Relaxed structures from a DFT study of Al(N(CH3)2)(dmap) adsorbed on Al-terminated NiAl(100)

They can include metastable forms and reference structures, such as a clean host or a free molecule. Learned potentials proposed many of the starting structures, and made any amorphous part.

A slab (Al73C7H18N2Ni54O), relaxed in rev-vdW-DF2 with the first 72 atoms held:
155
Lattice="12.2214 0 0 0 12.2214 0 0 0 27.5" pbc="T T F"
Al 2.037 0 6
Al 6.111 0 6
Al 10.184 0 6
Al 0 2.037 6
Al 4.074 2.037 6
Al 8.148 2.037 6
Al 2.037 4.074 6
Al 6.111 4.074 6
Al 10.184 4.074 6
Al 0 6.111 6
Al 4.074 6.111 6
Al 8.148 6.111 6
Al 2.037 8.148 6
Al 6.111 8.148 6
Al 10.184 8.148 6
Al 0 10.184 6
Al 4.074 10.184 6
Al 8.148 10.184 6
Ni 0 0 7.44
Ni 4.074 0 7.44
Ni 8.148 0 7.44
Ni 2.037 2.037 7.44
Ni 6.111 2.037 7.44
Ni 10.184 2.037 7.44
Ni 0 4.074 7.44
Ni 4.074 4.074 7.44
Ni 8.148 4.074 7.44
Ni 2.037 6.111 7.44
Ni 6.111 6.111 7.44
Ni 10.184 6.111 7.44
Ni 0 8.148 7.44
Ni 4.074 8.148 7.44
Ni 8.148 8.148 7.44
Ni 2.037 10.184 7.44
Ni 6.111 10.184 7.44
Ni 10.184 10.184 7.44
Al 2.037 0 8.881
Al 6.111 0 8.881
Al 10.184 0 8.881
Al 0 2.037 8.881
Al 4.074 2.037 8.881
Al 8.148 2.037 8.881
Al 2.037 4.074 8.881
Al 6.111 4.074 8.881
Al 10.184 4.074 8.881
Al 0 6.111 8.881
Al 4.074 6.111 8.881
Al 8.148 6.111 8.881
Al 2.037 8.148 8.881
Al 6.111 8.148 8.881
Al 10.184 8.148 8.881
Al 0 10.184 8.881
Al 4.074 10.184 8.881
Al 8.148 10.184 8.881
Ni 0 0 10.321
Ni 4.074 0 10.321
Ni 8.148 0 10.321
Ni 2.037 2.037 10.321
Ni 6.111 2.037 10.321
Ni 10.184 2.037 10.321
Ni 0 4.074 10.321
Ni 4.074 4.074 10.321
Ni 8.148 4.074 10.321
Ni 2.037 6.111 10.321
Ni 6.111 6.111 10.321
Ni 10.184 6.111 10.321
Ni 0 8.148 10.321
Ni 4.074 8.148 10.321
Ni 8.148 8.148 10.321
Ni 2.037 10.184 10.321
Ni 6.111 10.184 10.321
Ni 10.184 10.184 10.321
Al 10.192 12.218 11.747
Al 2.035 0.003 11.768
Al 0.002 2.031 11.765
Al 4.065 2.032 11.762
Al 8.148 2.052 11.771
Al 2.04 4.065 11.759
Al 6.13 4.098 11.801
Al 10.174 4.077 11.784
Al 4.097 6.125 11.785
Al 8.164 6.114 11.814
Al 12.196 6.109 11.773
Al 10.165 8.13 11.787
Al 2.049 8.154 11.765
Al 6.123 8.157 11.802
Al 4.079 10.191 11.785
Al 8.131 10.153 11.79
Al 12.217 10.187 11.751
Al 6.104 12.21 11.775
Ni 4.074 0.044 13.241
Ni 2.02 2.022 13.239
Ni 6.098 2.041 13.207
Ni 10.196 1.98 13.206
Ni 0.036 4.069 13.207
Ni 4.088 4.071 13.151
Ni 2.013 6.113 13.161
Ni 0.022 8.15 13.213
Ni 1.984 10.191 13.186
Ni 10.199 10.201 13.162
Ni 8.157 12.213 13.168
Ni 8.109 4.078 13.336
Ni 6.168 6.157 13.328
Ni 4.087 8.145 13.265
Ni 6.101 10.201 13.346
Ni -0.001 12.216 13.261
Ni 10.204 6.11 13.36
Ni 8.116 8.101 13.411
Al 6.125 0.043 14.638
Al 0 2.039 14.631
Al 8.151 1.991 14.6
Al 4.049 2.071 14.648
Al 10.238 3.993 14.557
Al 2.065 4.075 14.626
Al 3.998 6.054 14.618
Al 2.047 8.147 14.635
Al 10.233 8.213 14.593
Al 3.983 10.229 14.592
Al 8.197 10.223 14.626
Al 12.214 10.177 14.634
Al 2.034 12.213 14.634
Al 10.171 12.196 14.632
Al 6.016 3.998 14.746
Al 0.057 6.103 14.657
Al 6.044 8.217 14.711
Al 8.223 6.048 14.755
Al 5.999 5.895 16.523
O 5.939 7.799 16.556
N 7.987 5.94 16.8
H 8.035 3.817 16.995
H 9.633 4.613 17.145
H 8.274 8.034 17.106
H 5.587 10.448 17.16
H 4.111 8.445 17.291
C 8.555 4.705 17.382
H 9.727 7.031 17.375
C 8.629 7.075 17.501
H 3.153 6.412 17.563
C 5.165 8.377 17.633
H 3.491 4.699 17.866
C 5.671 9.755 18.011
C 3.621 5.713 18.267
H 6.727 9.717 18.321
N 5.075 6.006 18.396
H 8.467 4.719 18.484
H 8.422 7.032 18.588
C 5.289 7.418 18.818
H 5.069 10.165 18.837
H 5.568 4.04 18.984
H 6.31 7.492 19.223
H 3.143 5.795 19.259
C 5.659 5.062 19.376
H 6.719 5.295 19.53
H 4.577 7.692 19.617
H 5.129 5.132 20.341

A slab (Al73C7H18N2Ni54O), relaxed in rev-vdW-DF2 with the first 72 atoms held:
155
Lattice="12.2214 0 0 0 12.2214 0 0 0 27.5" pbc="T T F"
Al 2.037 0 6
Al 6.111 0 6
Al 10.184 0 6
Al 0 2.037 6
Al 4.074 2.037 6
Al 8.148 2.037 6
Al 2.037 4.074 6
Al 6.111 4.074 6
Al 10.184 4.074 6
Al 0 6.111 6
Al 4.074 6.111 6
Al 8.148 6.111 6
Al 2.037 8.148 6
Al 6.111 8.148 6
Al 10.184 8.148 6
Al 0 10.184 6
Al 4.074 10.184 6
Al 8.148 10.184 6
Ni 0 0 7.44
Ni 4.074 0 7.44
Ni 8.148 0 7.44
Ni 2.037 2.037 7.44
Ni 6.111 2.037 7.44
Ni 10.184 2.037 7.44
Ni 0 4.074 7.44
Ni 4.074 4.074 7.44
Ni 8.148 4.074 7.44
Ni 2.037 6.111 7.44
Ni 6.111 6.111 7.44
Ni 10.184 6.111 7.44
Ni 0 8.148 7.44
Ni 4.074 8.148 7.44
Ni 8.148 8.148 7.44
Ni 2.037 10.184 7.44
Ni 6.111 10.184 7.44
Ni 10.184 10.184 7.44
Al 2.037 0 8.881
Al 6.111 0 8.881
Al 10.184 0 8.881
Al 0 2.037 8.881
Al 4.074 2.037 8.881
Al 8.148 2.037 8.881
Al 2.037 4.074 8.881
Al 6.111 4.074 8.881
Al 10.184 4.074 8.881
Al 0 6.111 8.881
Al 4.074 6.111 8.881
Al 8.148 6.111 8.881
Al 2.037 8.148 8.881
Al 6.111 8.148 8.881
Al 10.184 8.148 8.881
Al 0 10.184 8.881
Al 4.074 10.184 8.881
Al 8.148 10.184 8.881
Ni 0 0 10.321
Ni 4.074 0 10.321
Ni 8.148 0 10.321
Ni 2.037 2.037 10.321
Ni 6.111 2.037 10.321
Ni 10.184 2.037 10.321
Ni 0 4.074 10.321
Ni 4.074 4.074 10.321
Ni 8.148 4.074 10.321
Ni 2.037 6.111 10.321
Ni 6.111 6.111 10.321
Ni 10.184 6.111 10.321
Ni 0 8.148 10.321
Ni 4.074 8.148 10.321
Ni 8.148 8.148 10.321
Ni 2.037 10.184 10.321
Ni 6.111 10.184 10.321
Ni 10.184 10.184 10.321
Al 12.219 2.044 11.748
Al 2.05 -0.001 11.772
Al 6.11 0.017 11.812
Al 4.077 2.026 11.786
Al 8.131 2.018 11.784
Al 6.108 4.045 11.771
Al 2.033 4.077 11.766
Al 10.19 4.072 11.752
Al 0.005 6.109 11.768
Al 4.064 6.112 11.76
Al 8.157 6.123 11.762
Al 2.034 8.141 11.763
Al 6.125 8.169 11.786
Al 10.19 8.152 11.783
Al 4.092 10.202 11.802
Al 8.155 10.195 11.796
Al 12.212 10.18 11.775
Al 10.153 12.208 11.787
Ni 6.116 6.083 13.147
Ni 12.21 0.007 13.174
Ni 1.983 2.047 13.201
Ni 10.204 2.055 13.163
Ni 4.074 4.109 13.213
Ni 8.152 4.095 13.204
Ni 2.027 6.095 13.245
Ni 10.194 6.063 13.194
Ni 0.046 8.152 13.234
Ni 4.072 8.16 13.152
Ni 2.032 10.175 13.226
Ni 12.219 4.074 13.262
Ni 8.144 8.156 13.271
Ni 6.15 10.234 13.315
Ni 10.201 10.178 13.326
Ni 4.069 12.181 13.335
Ni 6.11 2.055 13.363
Ni 8.095 12.198 13.398
Al 1.989 0.008 14.606
Al 10.217 0.049 14.621
Al 12.199 2.025 14.631
Al 3.993 2.087 14.564
Al 8.214 2.087 14.585
Al 2.042 4.072 14.63
Al 10.178 4.067 14.634
Al 4.084 6.138 14.632
Al 8.146 6.114 14.628
Al 12.218 6.112 14.633
Al 2.073 8.125 14.645
Al 6.049 8.059 14.632
Al 10.236 8.069 14.589
Al 6.039 0.068 14.748
Al 6.11 4.131 14.655
Al 8.213 10.131 14.681
Al 0.024 10.195 14.654
Al 4.009 10.088 14.751
O 7.819 9.995 16.523
Al 5.921 10.071 16.529
N 5.965 12.055 16.795
H 9.105 8.439 16.98
H 3.845 12.081 17.016
H 8.061 0.139 17.065
H 4.63 1.457 17.214
H 7.055 1.601 17.281
C 4.733 0.372 17.412
C 7.105 0.508 17.454
C 8.461 9.17 17.518
H 4.931 7.441 17.579
H 7.161 7.463 17.555
H 10.144 10.479 17.792
C 7.369 8.33 18.203
N 6.069 9.06 18.345
C 9.368 10.002 18.41
H 4.764 0.24 18.51
H 7.075 0.354 18.549
C 4.961 8.075 18.478
H 4.007 8.613 18.554
H 8.835 10.793 18.954
H 9.87 9.349 19.14
H 7.702 7.96 19.189
H 5.114 7.454 19.377
C 6.063 9.944 19.533
H 6.856 10.694 19.454
H 5.093 10.453 19.598
H 6.218 9.35 20.45

A slab (Al73C7H18N2Ni54O), relaxed in rev-vdW-DF2 with the first 72 atoms held:
155
Lattice="12.2214 0 0 0 12.2214 0 0 0 27.5" pbc="T T F"
Al 2.037 0 6
Al 6.111 0 6
Al 10.184 0 6
Al 0 2.037 6
Al 4.074 2.037 6
Al 8.148 2.037 6
Al 2.037 4.074 6
Al 6.111 4.074 6
Al 10.184 4.074 6
Al 0 6.111 6
Al 4.074 6.111 6
Al 8.148 6.111 6
Al 2.037 8.148 6
Al 6.111 8.148 6
Al 10.184 8.148 6
Al 0 10.184 6
Al 4.074 10.184 6
Al 8.148 10.184 6
Ni 0 0 7.44
Ni 4.074 0 7.44
Ni 8.148 0 7.44
Ni 2.037 2.037 7.44
Ni 6.111 2.037 7.44
Ni 10.184 2.037 7.44
Ni 0 4.074 7.44
Ni 4.074 4.074 7.44
Ni 8.148 4.074 7.44
Ni 2.037 6.111 7.44
Ni 6.111 6.111 7.44
Ni 10.184 6.111 7.44
Ni 0 8.148 7.44
Ni 4.074 8.148 7.44
Ni 8.148 8.148 7.44
Ni 2.037 10.184 7.44
Ni 6.111 10.184 7.44
Ni 10.184 10.184 7.44
Al 2.037 0 8.881
Al 6.111 0 8.881
Al 10.184 0 8.881
Al 0 2.037 8.881
Al 4.074 2.037 8.881
Al 8.148 2.037 8.881
Al 2.037 4.074 8.881
Al 6.111 4.074 8.881
Al 10.184 4.074 8.881
Al 0 6.111 8.881
Al 4.074 6.111 8.881
Al 8.148 6.111 8.881
Al 2.037 8.148 8.881
Al 6.111 8.148 8.881
Al 10.184 8.148 8.881
Al 0 10.184 8.881
Al 4.074 10.184 8.881
Al 8.148 10.184 8.881
Ni 0 0 10.321
Ni 4.074 0 10.321
Ni 8.148 0 10.321
Ni 2.037 2.037 10.321
Ni 6.111 2.037 10.321
Ni 10.184 2.037 10.321
Ni 0 4.074 10.321
Ni 4.074 4.074 10.321
Ni 8.148 4.074 10.321
Ni 2.037 6.111 10.321
Ni 6.111 6.111 10.321
Ni 10.184 6.111 10.321
Ni 0 8.148 10.321
Ni 4.074 8.148 10.321
Ni 8.148 8.148 10.321
Ni 2.037 10.184 10.321
Ni 6.111 10.184 10.321
Ni 10.184 10.184 10.321
Al 10.184 0.007 11.747
Al 0.003 2.045 11.766
Al 4.072 2.03 11.765
Al 8.138 2.058 11.771
Al 2.03 4.086 11.788
Al 6.111 4.088 11.787
Al 10.18 4.088 11.797
Al 0.001 6.116 11.789
Al 4.082 6.098 11.794
Al 8.149 6.128 11.804
Al 2.038 8.137 11.772
Al 6.133 8.132 11.785
Al 10.185 8.144 11.785
Al 0.004 10.169 11.775
Al 4.071 10.191 11.767
Al 8.139 10.169 11.771
Al 2.041 12.214 11.76
Al 6.1 12.21 11.755
Ni 4.099 8.137 13.136
Ni 8.135 0.006 13.203
Ni 2.043 2.011 13.171
Ni 6.091 1.989 13.183
Ni 10.183 1.99 13.19
Ni 4.049 4.07 13.229
Ni 2.037 10.215 13.234
Ni 6.102 10.199 13.218
Ni 10.169 10.257 13.175
Ni 0.001 12.209 13.226
Ni 0.007 4.11 13.266
Ni 8.129 4.147 13.288
Ni 10.196 6.107 13.343
Ni 0.053 8.113 13.284
Ni 8.123 8.138 13.336
Ni 4.068 12.204 13.285
Ni 2.021 6.093 13.365
Ni 6.161 6.112 13.4
Al 10.216 8.252 14.536
Al 2.022 0.011 14.635
Al 0.029 2.023 14.601
Al 4.058 2.033 14.636
Al 8.112 2.03 14.611
Al 10.17 3.899 14.615
Al 6.08 3.988 14.592
Al 2.12 8.192 14.588
Al 4.076 10.149 14.643
Al 8.149 10.22 14.619
Al 12.205 10.183 14.626
Al 6.117 12.219 14.627
Al 10.174 0.021 14.654
Al 2.039 3.997 14.675
Al 4.079 6.12 14.657
Al 12.215 6.132 14.719
Al 6.051 8.2 14.658
Al 8.207 6.154 14.784
O 11.744 6.188 16.614
Al 10.213 5.12 16.722
N 8.531 6.103 16.884
H 9.386 8.046 17.105
H 7.471 4.273 17.173
H 1.541 8.007 17.214
H 6.462 5.744 17.283
H 7.631 7.98 17.392
H 0.316 3.559 17.518
C 7.449 5.316 17.53
C 8.579 7.431 17.535
H 1.257 5.581 17.572
C 0.397 6.25 17.771
C 0.891 7.66 18.032
H 11.201 2.526 18.057
H 0.047 8.361 18.118
C 11.835 3.375 18.344
N 10.974 4.569 18.576
H 7.554 5.322 18.629
H 8.754 7.324 18.623
C 11.8 5.746 18.959
H 1.484 7.688 18.96
H 0.174 3.138 19.265
H 9.335 3.445 19.29
H 11.106 6.541 19.279
C 9.992 4.255 19.636
H 0.236 5.496 19.811
H 9.387 5.143 19.858
H 10.51 3.932 20.554

A slab (Al73C7H18N2Ni54O), relaxed in rev-vdW-DF2 with the first 72 atoms held:
155
Lattice="12.2214 0 0 0 12.2214 0 0 0 27.5" pbc="T T F"
Al 2.037 0 6
Al 6.111 0 6
Al 10.184 0 6
Al 0 2.037 6
Al 4.074 2.037 6
Al 8.148 2.037 6
Al 2.037 4.074 6
Al 6.111 4.074 6
Al 10.184 4.074 6
Al 0 6.111 6
Al 4.074 6.111 6
Al 8.148 6.111 6
Al 2.037 8.148 6
Al 6.111 8.148 6
Al 10.184 8.148 6
Al 0 10.184 6
Al 4.074 10.184 6
Al 8.148 10.184 6
Ni 0 0 7.44
Ni 4.074 0 7.44
Ni 8.148 0 7.44
Ni 2.037 2.037 7.44
Ni 6.111 2.037 7.44
Ni 10.184 2.037 7.44
Ni 0 4.074 7.44
Ni 4.074 4.074 7.44
Ni 8.148 4.074 7.44
Ni 2.037 6.111 7.44
Ni 6.111 6.111 7.44
Ni 10.184 6.111 7.44
Ni 0 8.148 7.44
Ni 4.074 8.148 7.44
Ni 8.148 8.148 7.44
Ni 2.037 10.184 7.44
Ni 6.111 10.184 7.44
Ni 10.184 10.184 7.44
Al 2.037 0 8.881
Al 6.111 0 8.881
Al 10.184 0 8.881
Al 0 2.037 8.881
Al 4.074 2.037 8.881
Al 8.148 2.037 8.881
Al 2.037 4.074 8.881
Al 6.111 4.074 8.881
Al 10.184 4.074 8.881
Al 0 6.111 8.881
Al 4.074 6.111 8.881
Al 8.148 6.111 8.881
Al 2.037 8.148 8.881
Al 6.111 8.148 8.881
Al 10.184 8.148 8.881
Al 0 10.184 8.881
Al 4.074 10.184 8.881
Al 8.148 10.184 8.881
Ni 0 0 10.321
Ni 4.074 0 10.321
Ni 8.148 0 10.321
Ni 2.037 2.037 10.321
Ni 6.111 2.037 10.321
Ni 10.184 2.037 10.321
Ni 0 4.074 10.321
Ni 4.074 4.074 10.321
Ni 8.148 4.074 10.321
Ni 2.037 6.111 10.321
Ni 6.111 6.111 10.321
Ni 10.184 6.111 10.321
Ni 0 8.148 10.321
Ni 4.074 8.148 10.321
Ni 8.148 8.148 10.321
Ni 2.037 10.184 10.321
Ni 6.111 10.184 10.321
Ni 10.184 10.184 10.321
Al 12.219 10.194 11.745
Al 10.186 12.213 11.75
Al 2.031 0.004 11.764
Al 0.003 2.039 11.77
Al 4.064 2.041 11.758
Al 8.155 2.05 11.764
Al 2.031 4.067 11.763
Al 6.122 4.099 11.79
Al 10.19 4.077 11.776
Al 4.103 6.127 11.805
Al 8.155 6.124 11.805
Al 12.209 6.105 11.775
Al 10.152 8.129 11.792
Al 2.053 8.152 11.769
Al 6.116 8.158 11.817
Al 4.077 10.174 11.783
Al 8.132 10.164 11.785
Al 6.109 12.195 11.77
Ni 6.112 2.012 13.149
Ni 4.069 0.038 13.208
Ni 8.15 0.023 13.211
Ni 2.026 2.025 13.238
Ni 10.191 1.971 13.187
Ni 4.07 4.086 13.16
Ni 2.04 6.104 13.197
Ni 12.214 8.163 13.159
Ni 1.977 10.204 13.21
Ni 10.205 10.193 13.163
Ni 0.045 4.083 13.255
Ni 8.133 4.093 13.265
Ni 4.077 8.105 13.328
Ni 12.216 12.22 13.255
Ni 10.203 6.1 13.351
Ni 6.167 6.16 13.361
Ni 8.107 8.114 13.411
Ni 6.112 10.206 13.352
Al 10.217 3.976 14.543
Al 2.038 0.007 14.631
Al 8.14 2.045 14.634
Al 12.217 2.031 14.634
Al 4.078 2.063 14.63
Al 6.054 3.98 14.646
Al 2.07 4.055 14.649
Al 0.049 6.141 14.642
Al 1.993 8.156 14.598
Al 10.231 8.194 14.638
Al 3.995 10.237 14.552
Al 8.214 10.233 14.582
Al 12.196 10.173 14.634
Al 10.179 12.209 14.637
Al 6.103 0.055 14.651
Al 3.984 6.022 14.75
Al 8.232 6.048 14.733
Al 6.042 8.229 14.748
Al 5.883 6.013 16.51
O 7.787 5.937 16.567
N 5.942 8.004 16.794
H 3.823 8.052 17.012
H 8.041 8.307 17.053
H 4.619 9.65 17.161
H 9.803 4.103 17.254
H 7.041 9.764 17.289
H 10.411 5.782 17.354
C 4.715 8.57 17.392
H 5.178 3.242 17.546
C 7.087 8.671 17.454
H 7.401 3.632 17.781
C 9.738 5.048 17.819
C 8.317 5.569 17.861
H 3.965 4.296 18.311
C 4.987 3.905 18.402
C 7.351 4.527 18.423
N 5.948 5.038 18.367
H 8.298 6.481 18.487
H 4.744 8.475 18.494
H 7.063 8.51 18.549
H 10.091 4.857 18.845
H 5.095 3.349 19.348
H 4.647 6.334 19.411
H 7.612 4.245 19.459
C 5.665 5.936 19.51
H 6.375 6.771 19.527
H 5.743 5.378 20.459
